According to r2SCAN+rVV10, the (110) surface plane of wurtz-stannite Ag2CdGeS4 has a surface energy of 0.4 J/m^2.
At the r2SCAN level, the (01-18) surface plane of Ti5TaOs4 (R-3m) shows a surface energy of 2.9 J/m^2.
At the r2SCAN level, Sr2PF (Pmmn) shows a magnetic moment per atom of 0.0 Bohr magnetons per atom.
According to r2SCAN, the (110) surface plane of MnGa4 (Pnnm) has a surface energy of 0.7 J/m^2.